compound, space group, functional, result
Pd2CuGa, P4/mmm, r2SCAN, unsigned quadrupole coupling constant (QCC) of Cu 17.3 MHz; max. NQR freq. (Cu) 8.66 MHz; electric field gradient Vzz at Ga -0.89 ×10²¹ V/m²; η of the EFG at Ga 0.00; unsigned quadrupole coupling constant (QCC) of Ga 3.66 MHz; max. NQR freq. (Ga) 1.83 MHz
CrMnP2, Pmn21, r2SCAN, unsigned quadrupole coupling constant (QCC) of Mn 21.6 MHz; max. NQR freq. (Mn) 5.78 MHz
MgRuIr2Ga4, R-3m, r2SCAN, unsigned quadrupole coupling constant (QCC) of Ru 13.0 MHz; max. NQR freq. (Ru) 3.89 MHz
HfZrMoRh, P4mm, r2SCAN, unsigned quadrupole coupling constant (QCC) of Zr 0.276 MHz; max. NQR freq. (Zr) 0.083 MHz; electric field gradient Vzz at Mo 8.96 ×10²¹ V/m²; η of the EFG at Mo 0.00; unsigned quadrupole coupling constant (QCC) of Mo 4.77 MHz; max. NQR freq. (Mo) 1.43 MHz